{"formula": "maricite-type AgMgVO4", "xc": "DFT (r2SCAN)", "electron density of states mass [m_e]": 2.4, "effective density of conduction states at 300 K [per cm³]": 9.6e+19, "distance to the next conduction band [eV]": 0.00, "hole mass [m_e]": 3.1, "hole density of states mass [m_e]": 8.9, "effective density of valence states at 300 K [per cm³]": 6.6e+20}
{"formula": "RbPa(PO4)2", "sg": "P-3", "xc": "DFT (r2SCAN)", "electron density of states mass [m_e]": 45, "effective density of conduction states at 300 K [per cm³]": 7.7e+21, "distance to the next conduction band [eV]": 0.37, "hole mass [m_e]": 4.1, "hole density of states mass [m_e]": 7.4, "effective density of valence states at 300 K [per cm³]": 5.1e+20}
{"formula": "rubidium tetratitanate (Rb2Ti4O9)", "sg": "C2/m", "xc": "DFT (r2SCAN)", "electron density of states mass [m_e]": 5.7, "effective density of conduction states at 300 K [per cm³]": 3.4e+20, "distance to the next conduction band [eV]": 0.05, "hole mass [m_e]": 9.8, "hole density of states mass [m_e]": 11, "effective density of valence states at 300 K [per cm³]": 8.9e+20}
{"formula": "Eu2GeMoO8", "sg": "I-4", "xc": "DFT (r2SCAN)", "electron density of states mass [m_e]": 5.5, "effective density of conduction states at 300 K [per cm³]": 3.2e+20, "distance to the next conduction band of its spin [eV]": 0.04, "distance to the conduction bottom of the other spin [eV]": 2.31, "hole mass [m_e]": 5.1, "hole density of states mass [m_e]": 7.5}
{"formula": "thallium dihydrogen phosphite (TlH2PO3)", "sg": "Pna2_1", "xc": "DFT (r2SCAN)", "electron density of states mass [m_e]": 0.85, "effective density of conduction states at 300 K [per cm³]": 2e+19, "distance to the next conduction band [eV]": 0.51, "hole mass [m_e]": 2.8, "hole density of states mass [m_e]": 4.6, "effective density of valence states at 300 K [per cm³]": 2.5e+20}
{"formula": "Fr4CaMg3F12", "sg": "R-3m", "xc": "DFT (r2SCAN)", "electron density of states mass [m_e]": 0.39, "effective density of conduction states at 300 K [per cm³]": 6.2e+18, "distance to the next conduction band [eV]": 1.63, "hole mass [m_e]": 7.0, "hole density of states mass [m_e]": 17, "effective density of valence states at 300 K [per cm³]": 1.8e+21}
{"formula": "Cs2CdBr2F2", "sg": "I4/mmm", "xc": "r2SCAN+rVV10", "electron density of states mass [m_e]": 0.47, "effective density of conduction states at 300 K [per cm³]": 8.1e+18, "distance to the next conduction band [eV]": 2.68, "hole mass [m_e]": 2.0, "hole density of states mass [m_e]": 8.4, "effective density of valence states at 300 K [per cm³]": 6.2e+20}
{"formula": "HgMoCl6", "sg": "P-1", "xc": "r2SCAN+U+rVV10", "electron density of states mass [m_e]": 14, "effective density of conduction states at 300 K [per cm³]": 1.3e+21, "distance to the next conduction band of its spin [eV]": 1.07, "hole mass [m_e]": 7.1, "hole density of states mass [m_e]": 7.9, "effective density of valence states at 300 K [per cm³]": 5.5e+20}